Relaxed structures from a DFT study of a Ga vacancy near the interface of HfO2 on GaN(0001)

They can include metastable forms and reference structures, such as a clean host or a free molecule. Learned potentials proposed many of the starting structures, and made any amorphous part.

A periodic cell (Ga74H4Hf36N75O73, charge -1), relaxed in r2SCAN:
262
Lattice="11.4785 0 0 -0.4415 11.47 0 0.3635 -0.1144 23.3649" pbc="T T T"
O 2.966 3.834 0.032
N 6.824 0.49 0.058
N 5.958 3.493 0.061
N 10.304 7.971 0.087
N 1.019 10.422 0.072
N 0.768 1.929 0.229
N 9.096 2.72 0.223
N 7.046 8.719 0.206
N 4.21 9.438 0.178
N 3.783 1.06 0.332
N 4.894 6.515 0.286
N 1.908 7.383 0.317
N 9.434 11.071 0.262
N 8.1 5.749 0.361
Ga 4.559 4.664 0.712
Ga 8.862 9.194 0.663
Ga 2.854 10.692 0.719
Ga 8.576 0.965 0.793
Ga 5.511 1.745 0.819
Ga 7.671 3.901 0.839
Ga 9.955 6.226 0.847
Ga 0.571 8.598 0.753
Ga 5.906 10.142 0.796
Ga 0.21 0.18 0.877
Ga 10.883 3.1 0.935
Ga 2.447 2.314 0.999
Ga 6.704 6.975 0.955
Ga 3.575 7.739 1.034
N 4.537 4.669 2.725
N 0.543 8.55 2.748
N 8.943 9.263 2.692
N 2.791 10.784 2.732
N 0.139 0.113 2.806
N 8.542 0.875 2.754
N 5.464 1.647 2.771
N 7.654 3.923 2.803
N 9.863 6.209 2.789
N 5.879 10.089 2.776
N 2.384 2.38 2.894
N 10.76 3.151 2.857
N 1.453 5.438 2.93
N 6.742 6.967 2.874
N 3.653 7.757 2.928
Ga 6.784 0.375 3.405
Ga 3.707 1.079 3.41
Ga 8.981 2.649 3.42
Ga 5.868 3.436 3.399
Ga 2.764 4.222 3.41
Ga 11.218 4.955 3.432
Ga 8.101 5.704 3.432
Ga 4.962 6.436 3.431
Ga 1.833 7.203 3.374
Ga 10.273 8.017 3.376
Ga 7.191 8.784 3.385
Ga 4.12 9.55 3.42
Ga 1.03 10.287 3.399
Ga 9.397 11.03 3.368
Ga 0.595 1.882 3.468
N 9.386 11.031 5.341
N 6.761 0.342 5.362
N 3.673 1.081 5.365
N 0.557 1.865 5.41
N 8.954 2.623 5.386
N 5.868 3.402 5.361
N 2.784 4.155 5.406
N 11.124 4.922 5.424
N 8.065 5.697 5.392
N 4.969 6.449 5.39
N 1.86 7.244 5.391
N 10.254 7.991 5.354
N 7.182 8.758 5.359
N 4.105 9.523 5.377
N 1.002 10.281 5.366
Ga 0.107 0.071 5.982
Ga 8.52 0.836 5.995
Ga 5.435 1.612 5.969
Ga 2.342 2.369 5.968
Ga 10.71 3.146 6.026
Ga 7.631 3.907 5.991
Ga 4.538 4.667 5.993
Ga 1.433 5.441 5.955
Ga 9.826 6.212 6.012
Ga 6.731 6.976 5.993
Ga 3.628 7.732 5.969
Ga 0.537 8.492 5.99
Ga 8.94 9.257 6
Ga 5.864 10.027 5.99
Ga 2.77 10.774 5.988
N 11.566 0.059 7.941
N 5.423 1.591 7.92
N 2.312 2.343 7.924
N 4.533 4.659 7.943
N 3.615 7.716 7.945
N 5.841 10.006 7.948
N 2.752 10.757 7.94
N 8.501 0.814 7.962
N 10.693 3.121 8.01
N 7.619 3.893 7.956
N 1.409 5.414 7.962
N 9.798 6.2 7.982
N 6.713 6.97 7.968
N 0.508 8.47 7.96
N 8.923 9.249 7.969
Ga 3.653 1.079 8.512
Ga 5.846 3.373 8.541
Ga 2.759 4.133 8.499
Ga 0.973 10.255 8.536
Ga 6.727 0.308 8.569
Ga 0.557 1.826 8.56
Ga 8.912 2.594 8.582
Ga 11.114 4.929 8.593
Ga 8.031 5.688 8.584
Ga 4.936 6.449 8.565
Ga 1.848 7.205 8.555
Ga 10.224 7.974 8.631
Ga 7.162 8.754 8.618
Ga 4.081 9.486 8.571
Ga 9.38 11.014 8.62
N 3.655 1.069 10.443
N 2.772 4.099 10.448
N 6.715 0.295 10.522
N 0.564 1.807 10.539
N 5.83 3.359 10.485
N 7.989 5.679 10.545
N 4.888 6.437 10.53
N 1.809 7.176 10.545
N 4.059 9.474 10.537
N 0.966 10.238 10.474
N 8.88 2.568 10.573
N 11.082 4.913 10.608
N 10.2 7.959 10.599
N 7.136 8.765 10.58
N 9.386 11.007 10.591
Ga 2.356 2.324 11.047
Ga 10.684 3.084 11.039
Ga 1.437 5.338 11.026
Ga 2.73 10.771 11.036
Ga 5.402 1.583 11.124
Ga 7.56 3.89 11.096
Ga 4.52 4.629 11.083
Ga 6.667 6.981 11.117
Ga 0.491 8.493 11.104
Ga 11.602 0.006 11.198
Ga 8.458 0.744 11.165
Ga 3.562 7.712 11.17
Ga 5.793 10.031 11.226
Ga 9.718 6.199 11.284
Ga 8.896 9.235 11.341
O 2.587 10.97 12.843
O 5.33 1.466 12.925
O 10.594 2.738 12.873
O 1.839 5.199 12.86
O 6.331 6.992 12.941
H 8.857 9.329 12.892
O 2.421 2.388 12.953
O 7.528 3.844 12.995
O 4.649 4.435 12.968
O 0.641 8.572 12.99
O 0.394 -0.056 13.064
O 8.32 0.657 13.099
O 9.347 6.289 13.083
O 3.354 7.839 13.058
O 5.642 10.093 13.102
Hf 8.807 2.541 13.867
Hf 1.479 6.961 13.873
Hf 0.555 1.737 13.975
Hf 4.02 0.721 14.128
Hf 3.035 4.016 14.09
Hf 6.274 5.23 14.136
Hf 5.157 8.252 14.088
Hf 1.34 10.096 14.329
Hf 7.006 11.065 14.65
O 11.435 5.982 14.849
O 4.773 6.35 14.831
O 6.905 9.015 14.895
Hf 9.385 6.103 15.006
O 1.997 0.741 15.085
O 1.33 3.251 15.133
O 9.388 4.001 15.086
O 10.449 1.552 15.236
O 3.205 10.366 15.163
O 2.444 5.659 15.291
O 3.987 2.48 15.372
O 5.663 0.376 15.488
O 7.402 6.322 15.477
O 1.579 8.165 15.467
O 7.84 1.747 15.567
O 6.259 3.973 15.701
O -0.079 10.094 15.724
O 8.565 10.631 15.893
O 9.633 7.841 16.134
O 4.497 8.478 16.086
Hf 0.737 4.82 16.37
Hf 3.601 6.795 16.544
Hf 10.695 0.032 16.667
Hf 5.919 2.181 16.662
Hf 7.815 8.668 16.659
Hf 2.523 2.008 16.899
Hf 9.13 2.945 16.915
Hf 4.277 10.414 16.93
Hf 0.033 8.45 17.089
O 6.298 10.048 17.131
O 8.959 5.135 17.166
O 4.784 5.409 17.187
O 2.363 4.082 17.278
O 11.036 3.641 17.432
O 0.795 1.23 17.458
Hf 6.803 5.244 17.555
O 0.169 6.338 17.586
O 3.442 0.4 17.764
O 7.325 3.142 17.825
O 9.75 1.32 17.994
O 7.031 7.261 17.956
O 1.684 8.867 18.034
O 4.352 2.712 18.104
O 10.524 9.997 18.066
O 5.947 0.647 18.191
O 3.036 6.573 18.523
O 8.135 9.417 18.692
Hf 10.083 5.481 18.801
O 4.387 9.515 18.753
Hf 3.591 4.603 18.867
Hf 11.477 2.179 19.169
O 9.939 7.472 19.176
Hf 6.347 10.371 19.179
O 5.574 4.835 19.332
O 7.992 5.372 19.419
O 1.855 3.02 19.465
Hf 4.443 1.176 19.631
O 10.167 3.667 19.649
Hf 2.826 8.444 19.592
Hf 7.857 7.484 19.882
Hf 9.653 10.294 19.889
O 11.493 0.341 20.069
O 8.372 0.007 20.369
O 6.337 8.775 20.455
O 2.517 10.151 20.568
O 5.736 -0.011 20.681
O 5.676 2.5 20.651
O 1.233 7.385 20.723
Hf 6.698 4.4 20.868
O 3.188 4.684 20.887
O 11.26 9.614 21.024
O 2.907 1.278 21.093
O 9.926 5.79 21.087
O 3.903 7.467 21.113
O 8.984 8.713 21.119
O 8.179 3.068 21.199
O 11.536 2.446 21.291
Hf 10.757 7.647 21.315
Hf 7.178 1.223 21.446
O 6.834 6.404 21.407
Hf 1.127 11.091 21.399
Hf 1.966 3.147 21.626
Hf 10.138 3.786 21.738
Hf 2.324 6.263 21.986
Hf 5.552 7.947 22.113
N 0.806 4.856 22.316
H 9.818 11.008 22.609
H 4.04 1.054 22.686
H 8.411 5.815 22.722
N 11.288 4.676 23.359

A periodic cell (Ga74H4Hf36N75O73, charge -3), relaxed in r2SCAN:
262
Lattice="11.4785 0 0 -0.4415 11.47 0 0.3635 -0.1144 23.3649" pbc="T T T"
N 5.821 3.521 0.028
N 9.052 2.74 0.079
N 1 10.402 0.108
N 6.783 0.492 0.178
N 0.689 1.875 0.157
N 10.271 7.992 0.164
N 8.074 5.781 0.346
N 7.062 8.756 0.261
N 4.186 9.486 0.258
N 9.395 11.087 0.347
N 3.705 1.13 0.357
N 4.933 6.548 0.37
N 1.863 7.289 0.52
Ga 7.623 3.925 0.723
Ga 4.398 4.731 0.725
Ga 8.569 1.004 0.811
Ga 5.448 1.765 0.836
Ga 10.853 3.174 0.769
Ga 9.928 6.206 0.831
Ga 0.561 8.6 0.803
Ga 8.864 9.217 0.763
Ga 2.811 10.737 0.764
Ga 0.183 0.168 0.914
Ga 2.336 2.45 0.937
Ga 5.891 10.152 0.884
Ga 6.718 6.998 1.01
Ga 3.562 7.762 1.047
N 10.73 3.171 2.749
N 7.62 3.925 2.737
N 4.498 4.679 2.739
N 0.118 0.119 2.84
N 8.523 0.894 2.772
N 5.427 1.66 2.784
N 9.841 6.206 2.784
N 0.516 8.563 2.801
N 8.924 9.269 2.766
N 5.865 10.091 2.844
N 2.762 10.797 2.77
N 2.337 2.403 2.853
N 6.735 6.975 2.921
N 1.426 5.438 2.97
N 3.641 7.77 2.957
Ga 6.761 0.396 3.419
Ga 3.658 1.105 3.399
Ga 0.55 1.911 3.437
Ga 8.965 2.676 3.388
Ga 5.846 3.45 3.387
Ga 2.736 4.221 3.433
Ga 11.186 4.945 3.423
Ga 8.084 5.689 3.429
Ga 4.942 6.446 3.443
Ga 1.817 7.209 3.376
Ga 10.255 8.006 3.408
Ga 7.176 8.786 3.447
Ga 1.004 10.298 3.439
Ga 9.376 11.046 3.4
Ga 4.094 9.559 3.453
N 6.742 0.339 5.373
N 3.642 1.085 5.358
N 0.53 1.871 5.391
N 8.945 2.624 5.366
N 5.854 3.399 5.353
N 2.767 4.146 5.42
N 11.102 4.911 5.42
N 8.051 5.682 5.393
N 4.953 6.443 5.404
N 1.844 7.239 5.408
N 10.234 7.976 5.385
N 7.166 8.75 5.407
N 4.085 9.521 5.407
N 0.977 10.28 5.4
N 9.367 11.027 5.369
Ga 11.565 0.081 6.002
Ga 8.501 0.838 6.002
Ga 5.409 1.606 5.968
Ga 2.312 2.362 5.979
Ga 10.693 3.143 6.043
Ga 7.619 3.894 5.995
Ga 4.524 4.66 6.003
Ga 1.411 5.434 5.964
Ga 9.809 6.193 6.035
Ga 6.717 6.958 6.015
Ga 3.611 7.723 5.993
Ga 0.521 8.483 6.017
Ga 8.927 9.249 6.035
Ga 5.846 10.023 6.017
Ga 2.75 10.776 6.004
N 5.405 1.559 7.911
N 2.296 2.323 7.925
N 4.525 4.636 7.946
N 2.735 10.741 7.948
N 11.55 0.057 7.961
N 8.486 0.794 7.963
N 10.688 3.11 8.021
N 7.615 3.864 7.951
N 1.394 5.394 7.969
N 9.787 6.173 8.003
N 6.705 6.938 7.986
N 3.605 7.692 7.965
N 0.491 8.453 7.985
N 8.911 9.23 7.999
N 5.827 9.981 7.969
Ga 3.636 1.061 8.531
Ga 5.838 3.337 8.534
Ga 2.749 4.111 8.514
Ga 6.714 0.284 8.591
Ga 0.552 1.819 8.603
Ga 8.912 2.566 8.595
Ga 11.111 4.913 8.641
Ga 8.021 5.652 8.611
Ga 4.927 6.421 8.595
Ga 1.834 7.181 8.578
Ga 7.146 8.723 8.647
Ga 4.061 9.47 8.592
Ga 0.958 10.245 8.557
Ga 9.364 11 8.648
Ga 10.206 7.947 8.664
N 3.644 1.036 10.445
N 2.779 4.065 10.445
N 6.706 0.241 10.535
N 5.836 3.293 10.452
N 4.034 9.447 10.544
N 0.95 10.224 10.486
N 0.572 1.803 10.574
N 8.9 2.513 10.559
N 7.982 5.616 10.563
N 4.883 6.395 10.557
N 1.797 7.147 10.555
N 10.177 7.918 10.628
N 7.122 8.711 10.601
N 9.371 10.978 10.615
N 11.094 4.899 10.662
Ga 5.389 1.536 11.147
Ga 2.385 2.304 11.117
Ga 10.675 3.066 11.092
Ga 7.562 3.805 11.094
Ga 4.533 4.563 11.101
Ga 1.474 5.303 11.087
Ga 0.475 8.473 11.107
Ga 2.717 10.751 11.086
Ga 11.59 -0.001 11.222
Ga 8.435 0.711 11.208
Ga 6.666 6.925 11.164
Ga 3.553 7.684 11.177
Ga 5.768 9.972 11.261
Ga 9.691 6.159 11.354
Ga 8.878 9.203 11.363
O 5.312 1.295 12.921
O 10.591 2.785 12.923
O 4.815 4.192 12.902
O 2.053 5.229 12.873
H 8.824 9.302 12.914
O 2.552 10.96 12.879
O 2.527 2.377 12.986
O 7.545 3.637 12.951
O 6.381 6.867 12.989
O 3.33 7.834 13.049
O 0.601 8.579 12.968
O 0.369 0 13.07
O 8.248 0.601 13.132
O 9.195 6.26 13.127
O 5.622 9.905 13.111
Hf 0.687 1.836 13.944
Hf 1.444 6.945 13.859
Hf 8.854 2.413 13.994
Hf 6.431 5.059 14.072
Hf 3.968 0.757 14.21
Hf 5.035 7.947 14.186
Hf 3.307 4.216 14.278
Hf 1.252 10.126 14.323
O 11.377 5.897 14.648
O 4.679 5.959 14.59
Hf 6.808 10.928 14.589
O 6.714 8.886 14.968
O 1.922 0.748 15.113
O 1.466 3.351 15.069
O 9.013 4.065 15.104
Hf 9.402 6.125 15.083
O 10.485 1.596 15.199
O 3.1 10.376 15.213
O 2.35 5.755 15.328
O 5.69 0.451 15.425
O 1.427 8.208 15.408
O 3.935 2.471 15.451
O 7.386 6.27 15.646
O 7.91 1.795 15.729
O 6.046 3.987 15.698
O 11.298 10.112 15.731
O 8.37 10.569 15.915
O 4.202 8.179 16.061
Hf 0.63 4.761 16.296
O 9.617 7.84 16.327
Hf 10.568 0.061 16.611
Hf 5.997 2.136 16.672
Hf 7.667 8.635 16.683
O 10.042 5.148 16.914
Hf 2.916 6.901 16.914
Hf 2.433 2.029 17.046
Hf 9.242 3.097 17.03
Hf 3.814 10.036 17.099
O 5.883 9.964 17.142
O 4.469 5.59 17.236
Hf 0.06 8.55 17.174
O 11.402 3.179 17.262
O 2.293 4.236 17.405
Hf 6.416 5.365 17.428
O 0.691 6.508 17.367
O 0.816 0.888 17.504
O 3.602 0.467 17.739
O 7.426 3.518 17.714
O 2.139 8.797 17.77
O 6.56 7.394 17.912
O 9.721 1.339 18.013
O 4.514 2.865 18.022
O 10.452 10.086 18.071
O 6.152 0.829 18.326
O 7.963 9.422 18.609
Hf 10.364 5.854 18.81
O 8.438 6.002 18.777
O 2.945 6.555 18.912
Hf 3.557 4.579 18.998
Hf 11.511 2.107 19.07
O 10.947 7.803 19.125
O 4.254 9.523 19.069
Hf 6.143 10.387 19.112
O 2.122 2.481 19.164
O 10.204 3.797 19.367
O 5.652 5.041 19.381
Hf 4.548 1.481 19.59
Hf 7.466 7.46 19.795
Hf 9.556 10.229 19.845
Hf 2.768 8.258 19.953
O 11.325 0.395 20.184
O 1.807 9.94 20.306
O 6.381 2.379 20.401
O 7.929 11.353 20.4
O 4.195 3.294 20.649
O 6.287 8.932 20.598
O 2.207 4.813 20.741
O 8.957 8.392 20.723
O 5.63 0.01 20.776
O 10.261 5.876 20.923
O 2.955 1.006 21.105
O 0.269 2.803 21.082
Hf 6.253 4.256 21.16
O 8.161 3.915 21.321
O 1.273 7.314 21.257
O 3.945 7.527 21.325
O 6.753 6.393 21.356
Hf 10.839 7.795 21.374
O 10.831 9.801 21.416
Hf 0.953 11.132 21.427
Hf 7.168 0.947 21.477
Hf 2.282 2.926 21.475
Hf 10.126 3.957 21.521
Hf 5.585 7.993 22.209
Hf 1.799 5.716 22.622
H 3.995 1.014 22.701
H 8.312 5.817 22.708
H 9.823 10.937 22.697
N 11.408 4.817 23.231
N 3.045 3.981 23.297

A periodic cell (Ga74H4Hf36N75O73, charge +3), relaxed in r2SCAN:
262
Lattice="11.4785 0 0 -0.4415 11.47 0 0.3635 -0.1144 23.3649" pbc="T T T"
N 6.828 0.538 0.034
N 5.983 3.571 0.029
N 0.791 1.994 0.102
N 10.246 8.053 0.077
N 0.989 10.386 0.129
N 9.243 2.889 0.156
N 6.985 8.762 0.163
N 4.123 9.413 0.204
N 9.423 11.156 0.187
N 3.81 1.085 0.321
N 4.874 6.543 0.334
N 8.169 5.824 0.358
N 0.165 5.26 0.47
N 1.735 7.097 0.622
Ga 8.815 9.28 0.627
Ga 8.608 1.073 0.748
Ga 4.599 4.699 0.719
Ga 0.185 0.257 0.828
Ga 5.539 1.807 0.803
Ga 7.71 3.995 0.822
Ga 0.463 8.618 0.83
Ga 5.858 10.179 0.809
Ga 2.834 10.729 0.762
Ga 2.468 2.349 0.934
Ga 11.054 3.336 0.878
Ga 9.994 6.324 0.9
Ga 6.731 7.02 0.973
N 1.387 5.72 1.148
Ga 3.57 7.744 1.093
N 8.538 0.979 2.694
N 5.456 1.729 2.739
N 4.513 4.742 2.697
N 1.395 5.625 2.675
N 8.908 9.358 2.653
N 2.767 10.866 2.737
N 0.12 0.212 2.751
N 2.362 2.482 2.81
N 10.781 3.264 2.795
N 7.652 4.003 2.766
N 9.824 6.322 2.823
N 0.497 8.644 2.782
N 5.856 10.165 2.76
N 6.723 7.044 2.87
N 3.624 7.833 2.961
Ga 9.377 11.122 3.345
Ga 6.783 0.459 3.384
Ga 3.7 1.169 3.392
Ga 0.575 1.966 3.442
Ga 8.99 2.735 3.393
Ga 5.87 3.502 3.39
Ga 2.762 4.294 3.36
Ga 11.129 5.051 3.441
Ga 4.956 6.513 3.449
Ga 10.214 8.128 3.418
Ga 7.173 8.867 3.396
Ga 4.106 9.643 3.441
Ga 0.998 10.4 3.406
Ga 8.071 5.781 3.454
Ga 1.812 7.39 3.459
N 6.754 0.417 5.329
N 3.655 1.171 5.331
N 8.954 2.706 5.346
N 5.853 3.48 5.332
N 2.735 4.264 5.312
N 9.374 11.107 5.308
N 0.546 1.94 5.369
N 11.141 5.011 5.377
N 8.056 5.765 5.391
N 4.957 6.52 5.382
N 1.834 7.296 5.384
N 10.232 8.073 5.365
N 7.169 8.829 5.35
N 4.088 9.598 5.376
N 0.985 10.355 5.353
Ga 2.322 2.452 5.944
Ga 0.09 0.147 5.977
Ga 8.514 0.915 5.98
Ga 5.428 1.683 5.954
Ga 10.704 3.219 6.013
Ga 7.621 3.974 5.99
Ga 4.518 4.737 5.973
Ga 1.416 5.512 6.02
Ga 9.812 6.291 6.022
Ga 6.724 7.047 6.006
Ga 3.624 7.804 5.981
Ga 0.51 8.575 6.009
Ga 8.919 9.342 6.014
Ga 5.856 10.104 5.988
Ga 2.752 10.857 5.984
N 11.56 0.12 7.925
N 8.499 0.879 7.937
N 5.419 1.653 7.894
N 2.304 2.416 7.888
N 7.615 3.952 7.94
N 4.515 4.711 7.912
N 3.601 7.771 7.934
N 5.837 10.066 7.933
N 2.74 10.819 7.925
N 10.69 3.189 7.981
N 1.402 5.471 7.97
N 9.798 6.256 7.978
N 6.707 7.024 7.965
N 0.501 8.524 7.957
N 8.918 9.308 7.969
Ga 3.647 1.145 8.487
Ga 0.549 1.887 8.546
Ga 5.843 3.433 8.528
Ga 2.756 4.188 8.513
Ga 0.962 10.311 8.534
Ga 6.726 0.37 8.553
Ga 8.91 2.655 8.575
Ga 11.103 4.983 8.615
Ga 8.028 5.741 8.588
Ga 4.927 6.5 8.557
Ga 1.839 7.267 8.573
Ga 10.216 8.032 8.647
Ga 7.155 8.811 8.616
Ga 4.077 9.546 8.554
Ga 9.372 11.076 8.614
N 3.654 1.12 10.413
N 6.719 0.344 10.501
N 0.56 1.846 10.521
N 5.841 3.412 10.472
N 2.773 4.144 10.452
N 7.995 5.722 10.549
N 4.885 6.479 10.518
N 1.804 7.215 10.548
N 4.06 9.514 10.515
N 0.962 10.265 10.471
N 8.889 2.619 10.559
N 11.083 4.953 10.618
N 10.198 8.004 10.623
N 7.134 8.806 10.572
N 9.383 11.053 10.581
Ga 2.349 2.36 11.023
Ga 10.687 3.121 11.049
Ga 1.437 5.38 11.042
Ga 2.732 10.816 10.989
Ga 8.46 0.8 11.147
Ga 5.405 1.632 11.088
Ga 7.572 3.93 11.104
Ga 4.526 4.671 11.076
Ga 6.666 7.021 11.104
Ga 3.56 7.754 11.149
Ga 0.493 8.524 11.135
Ga 11.6 0.04 11.177
Ga 5.794 10.076 11.194
Ga 9.718 6.238 11.301
Ga 8.886 9.288 11.336
O 2.612 10.986 12.8
O 5.338 1.511 12.891
O 2.395 2.391 12.928
O 10.614 2.739 12.886
O 1.843 5.213 12.88
O 6.333 6.992 12.936
H 8.812 9.409 12.893
O 7.579 3.872 13.021
O 4.673 4.443 12.966
O 3.355 7.843 13.047
O 0.677 8.545 13.043
O 8.345 0.706 13.082
O 9.365 6.268 13.114
O 5.664 10.113 13.079
O -0.024 11.385 13.056
Hf 8.846 2.561 13.904
Hf 1.544 6.947 13.923
Hf 0.567 1.707 13.962
Hf 4.08 0.695 14.082
Hf 3.057 3.969 14.053
Hf 6.292 5.247 14.117
Hf 5.145 8.267 14.055
Hf 1.384 10.119 14.275
Hf 7.066 11.012 14.565
O 4.774 6.341 14.817
O 11.461 6.033 14.9
O 6.905 8.976 14.858
O 2.039 0.689 15.048
Hf 9.41 6.054 15.021
O 3.275 10.293 15.076
O 10.484 1.468 15.24
O 1.363 3.17 15.183
O 9.527 3.957 15.184
O 4.018 2.446 15.334
O 2.461 5.536 15.329
O 5.734 0.324 15.43
O 7.427 6.334 15.51
O 7.908 1.717 15.596
O 1.73 8.032 15.629
O 6.343 3.957 15.69
O 0.007 9.977 15.728
O 8.569 10.524 15.861
O 4.551 8.433 16.077
O 9.635 7.769 16.225
Hf 0.711 4.757 16.348
Hf 3.628 6.758 16.498
Hf 5.966 2.136 16.573
Hf 7.765 8.532 16.619
Hf 10.256 11.357 16.592
Hf 4.324 10.373 16.847
Hf 2.527 1.962 16.864
Hf 9.153 2.82 17.005
Hf 0.071 8.341 17.066
O 8.932 5.034 17.237
O 4.781 5.308 17.155
O 6.31 9.952 17.151
O 0.81 1.1 17.422
O 2.257 4.007 17.398
O 11.086 3.563 17.526
O 3.441 0.313 17.649
Hf 6.795 5.127 17.562
O 0.103 6.226 17.635
O 7.318 3.045 17.848
O 9.82 1.141 18.006
O 4.44 2.69 17.955
O 7 7.131 17.98
O 5.905 0.567 18.149
O 10.491 9.902 18.07
O 1.458 8.726 18.375
O 3.091 6.508 18.511
O 8.101 9.271 18.713
O 4.266 9.449 18.685
Hf 3.639 4.524 18.776
Hf 10.084 5.266 18.816
Hf 11.532 1.979 19.089
Hf 6.293 10.278 19.157
O 2.296 2.344 19.34
Hf 4.338 1.155 19.444
O 5.563 4.821 19.372
O 9.863 7.194 19.375
O 9.906 3.286 19.512
O 8.02 5.25 19.571
Hf 2.893 8.288 19.591
Hf 7.783 7.386 19.87
Hf 9.596 10.208 19.86
O 8.256 -0.101 20.325
O 11.381 0.369 20.316
O 6.185 8.651 20.408
O 5.592 -0.101 20.596
O 5.485 2.462 20.66
O 2.879 4.533 20.737
O 11.289 9.411 20.826
Hf 6.621 4.321 20.927
O 2.601 9.698 20.931
O 0.348 2.982 21.043
O 1.185 6.999 20.989
O 8.931 8.658 21.118
O 2.948 0.886 21.184
O 8.03 2.881 21.205
O 10.2 5.45 21.283
O 3.826 7.217 21.315
Hf 10.704 7.539 21.306
Hf 7.003 1.076 21.369
Hf 1.166 10.772 21.43
Hf 2.235 2.732 21.509
Hf 9.952 3.534 21.52
O 6.795 6.35 21.47
Hf 2.446 6.027 22.072
Hf 5.578 7.94 22.166
H 9.801 11.123 22.535
H 4.097 0.971 22.666
H 8.457 5.86 22.718
O 3.346 3.738 23.184
